r2SCAN+rVV10 predicts that RbNaIn2I6 [R3] has an average volume of rubidium atoms by Bader partitioning of 30.8 Å^3, an average volume of sodium atoms by Bader partitioning of 11.4 Å^3, an average volume of indium atoms by Bader partitioning of 23.6 Å^3 and an average volume of iodine atoms by Bader partitioning of 53.6 Å^3.

DFT (r2SCAN) predicts that Ti2TaSn [Cmcm] has an average volume of titanium atoms by Bader partitioning of 11.9 Å^3, an average volume of tantalum atoms by Bader partitioning of 22.1 Å^3 and an average volume of tin atoms by Bader partitioning of 25.5 Å^3.

DFT (r2SCAN) predicts that FK5La4O16Si4 [I-4] has an average volume of potassium atoms by Bader partitioning of 17.8 Å^3, an average volume of lanthanum atoms by Bader partitioning of 18.1 Å^3, an average volume of silicon atoms by Bader partitioning of 2.8 Å^3, an average volume of oxygen atoms by Bader partitioning of 15.5 Å^3 and an average volume of fluorine atoms by Bader partitioning of 13.3 Å^3.

DFT (r2SCAN) gives Mn5P3U [Pnma] an average volume of uranium atoms by Bader partitioning of 19.2 Å^3, an average volume of manganese atoms by Bader partitioning of 11.1 Å^3 and an average volume of phosphorus atoms by Bader partitioning of 17.1 Å^3.

DFT (r2SCAN) gives GaMnV2 [Immm] an average volume of vanadium atoms by Bader partitioning of 12.2 Å^3, an average volume of manganese atoms by Bader partitioning of 14.1 Å^3 and an average volume of gallium atoms by Bader partitioning of 16.5 Å^3.

r2SCAN+rVV10 gives Cs2Cd2AsP [P4mm] an average volume of cesium atoms by Bader partitioning of 37.1 Å^3, an average volume of cadmium atoms by Bader partitioning of 20.4 Å^3, an average volume of arsenic atoms by Bader partitioning of 33.0 Å^3 and an average volume of phosphorus atoms by Bader partitioning of 31.5 Å^3.

DFT (r2SCAN) predicts that Ga3N2Y7 [Cmmm] has an average volume of yttrium atoms by Bader partitioning of 17.3 Å^3, an average volume of gallium atoms by Bader partitioning of 37.2 Å^3 and an average volume of nitrogen atoms by Bader partitioning of 15.0 Å^3.

DFT (r2SCAN) gives Hf3Ru2Cu [P4/mmm] an average volume of hafnium atoms by Bader partitioning of 13.6 Å^3, an average volume of ruthenium atoms by Bader partitioning of 21.2 Å^3 and an average volume of copper atoms by Bader partitioning of 17.9 Å^3.

DFT (r2SCAN) predicts that CFLa [C2/m] has an average volume of lanthanum atoms by Bader partitioning of 20.2 Å^3, an average volume of carbon atoms by Bader partitioning of 15.2 Å^3 and an average volume of fluorine atoms by Bader partitioning of 14.3 Å^3.

DFT (r2SCAN) gives F8RhSr2 [C2/m] an average volume of strontium atoms by Bader partitioning of 16.5 Å^3, an average volume of rhodium atoms by Bader partitioning of 10.5 Å^3 and an average volume of fluorine atoms by Bader partitioning of 15.5 Å^3.

DFT (r2SCAN) predicts that Ge2Ni3Sc [P6/mmm] has an average volume of scandium atoms by Bader partitioning of 11.6 Å^3, an average volume of nickel atoms by Bader partitioning of 13.8 Å^3 and an average volume of germanium atoms by Bader partitioning of 15.1 Å^3.

r2SCAN+U gives NiO8Se2Sr [R-3] an average volume of strontium atoms by Bader partitioning of 17.6 Å^3, an average volume of nickel atoms by Bader partitioning of 8.8 Å^3, an average volume of selenium atoms by Bader partitioning of 8.0 Å^3 and an average volume of oxygen atoms by Bader partitioning of 13.7 Å^3.

r2SCAN+U gives MnGeTeO6 [P-31c] an average volume of manganese atoms by Bader partitioning of 10.5 Å^3, an average volume of germanium atoms by Bader partitioning of 6.1 Å^3, an average volume of tellurium atoms by Bader partitioning of 8.5 Å^3 and an average volume of oxygen atoms by Bader partitioning of 12.9 Å^3.

DFT (r2SCAN) gives Fr2H6LiMn [P-3m1] an average volume of francium atoms by Bader partitioning of 42.7 Å^3, an average volume of lithium atoms by Bader partitioning of 3.5 Å^3, an average volume of manganese atoms by Bader partitioning of 11.4 Å^3 and an average volume of hydrogen atoms by Bader partitioning of 11.9 Å^3.

DFT (r2SCAN) gives Mo5Ti4V2 [P-1] an average volume of titanium atoms by Bader partitioning of 11.3 Å^3, an average volume of vanadium atoms by Bader partitioning of 14.1 Å^3 and an average volume of molybdenum atoms by Bader partitioning of 19.3 Å^3.

r2SCAN+rVV10 gives SbSiSe3 [R-3] an average volume of antimony atoms by Bader partitioning of 22.6 Å^3, an average volume of silicon atoms by Bader partitioning of 10.8 Å^3 and an average volume of selenium atoms by Bader partitioning of 32.9 Å^3.

DFT (r2SCAN) predicts that LuAgPb [P-62m] has an average volume of lutetium atoms by Bader partitioning of 17.3 Å^3, an average volume of silver atoms by Bader partitioning of 22.4 Å^3 and an average volume of lead atoms by Bader partitioning of 31.0 Å^3.

DFT (r2SCAN) gives B4Mn5Sc2 [Fmmm] an average volume of scandium atoms by Bader partitioning of 10.7 Å^3, an average volume of manganese atoms by Bader partitioning of 11.9 Å^3 and an average volume of boron atoms by Bader partitioning of 11.3 Å^3.

r2SCAN+rVV10 predicts that ZrSe3 (zirconium triselenide) [P21/m] has an average volume of zirconium atoms by Bader partitioning of 13.2 Å^3 and an average volume of selenium atoms by Bader partitioning of 27.7 Å^3.

DFT (r2SCAN) predicts that Pd9Ti2Y [P4/mmm] has an average volume of yttrium atoms by Bader partitioning of 13.0 Å^3, an average volume of titanium atoms by Bader partitioning of 9.7 Å^3 and an average volume of palladium atoms by Bader partitioning of 17.1 Å^3.

r2SCAN+rVV10 predicts that Au2InSbSe4 [P1] has an average volume of gold atoms by Bader partitioning of 27.8 Å^3, an average volume of indium atoms by Bader partitioning of 20.4 Å^3, an average volume of antimony atoms by Bader partitioning of 25.8 Å^3 and an average volume of selenium atoms by Bader partitioning of 30.9 Å^3.

DFT (r2SCAN) predicts that K2Si2O5 (potassium disilicate) [Cc] has an average volume of potassium atoms by Bader partitioning of 19.4 Å^3, an average volume of silicon atoms by Bader partitioning of 2.8 Å^3 and an average volume of oxygen atoms by Bader partitioning of 18.2 Å^3.

r2SCAN+rVV10 predicts that CdMg2Sb2 [P3m1] has an average volume of magnesium atoms by Bader partitioning of 7.5 Å^3, an average volume of cadmium atoms by Bader partitioning of 24.6 Å^3 and an average volume of antimony atoms by Bader partitioning of 45.4 Å^3.

DFT (r2SCAN) gives Ni14SnTa [P4/mmm] an average volume of tantalum atoms by Bader partitioning of 12.6 Å^3, an average volume of nickel atoms by Bader partitioning of 11.1 Å^3 and an average volume of tin atoms by Bader partitioning of 14.2 Å^3.